cadmium indium lead oxide (CdIn2PbO6) (R3) was studied in r²SCAN, where its calculated E_gap equals 0.8 eV.
In the lab, unstrained Ta2O5 (phase not stated) shows a band gap of 3.9 eV. Within DSH, Ta2O5 (Cmmm) (+3% shear strain between [001] and [100]) is found to have a calculated E_gap of 4.6 eV.
Hg6SSe4Te (P3m1) (on the lattice of Cd6SSe4Te) was studied in GGA-PBEsol, where its calculated E_gap equals 0.0 eV.
scandium palladium silicide (ScPd2Si2) (I4/mmm) was studied in GGA-PBEsol, where its calculated E_gap equals 0.0 eV.
rubidium niobium fluoride (Rb2NbF4) (Fmmm) was studied in r2SCAN+D3(BJ), where its calculated E_gap equals 0.0 eV.
ordered Cd0.25Hg0.5Zn0.25Te (P-4m2) (+2% biaxial strain in the (110) plane) was studied in HSE, where its calculated E_gap equals 0.6 eV.
ordered AlP0.5As0.5 (I-42d) was studied in evGW0@PBEsol, where its calculated E_gap equals 2.3 eV.
Within r²SCAN, sodium cadmium phosphate (I-4) is found to have a calculated E_gap of 3.7 eV.
Within HSE, cesium lithium gold fluoride (Cs2LiAuF6) (I4/mmm) (+2.25% shear strain between [110] and [001]) is found to have a calculated E_gap of 3.7 eV.
intermetallic Sc2ZrPdPt2 (C2/c) (+1% biaxial strain in the (001) plane) was studied in DFT-LDA, where its calculated E_gap equals 0.0 eV.
SrGaN (P4/nmm) was studied in HISS, where its calculated E_gap equals 0.0 eV.
Within sX-LDA, Ga2O7Si2 (C2/m) (on the lattice of Al2Si2O7) is found to have a calculated E_gap of 6.1 eV.
Within WC, ZnInAl3 (Cm) is found to have a calculated E_gap of 0.0 eV.
nickel zirconium fluoride (NiZrF6) (Fm-3m) (-0.75% biaxial strain in the (001) plane) was studied in HSE, where its calculated E_gap equals 6.3 eV.
Within HSE, Al2AsSb (R3m) (-1% uniaxial strain along [11-20]) is found to have a calculated E_gap of 1.1 eV.
Within GGA-PBEsol, intermetallic Zr2AgAl (Pmm2) is found to have a calculated E_gap of 0.0 eV.
Within HSE, sodium titanium oxide (Na2TiO3) (Imm2) is found to have a calculated E_gap of 5.2 eV.
CN3Ti3V (R3m) was studied in DFT-LDA, where its calculated E_gap equals 0.0 eV.
Within HISS+SOC, intermetallic TiTa2Mo5 (I4/mmm) is found to have a calculated E_gap of 0.0 eV.
intermetallic TiCo4Ga (F-43m) was studied in mBEEF (remark: doubtful), where its calculated E_gap equals 0.0 eV.
Within GGA-PBEsol, Cd3Hg3S2Se4 (P3m1) is found to have a calculated E_gap of 0.0 eV.
calcium yttrium gallium silicide (Ca2Y6Ga3Si) (I4mm) was studied in HSE, where its calculated E_gap equals 0.0 eV.
RbKBaSrCl6 (R3) was studied in HSE, where its calculated E_gap equals 6.6 eV.
As measured, unstrained TeO2 (α, P41212) has an optical gap of 3.75 eV. Within HSE12s+SOC, alpha-TeO2 (P41212) (+2.4% uniaxial strain along [100], other dimensions held) is found to have a calculated E_gap of 4.1 eV.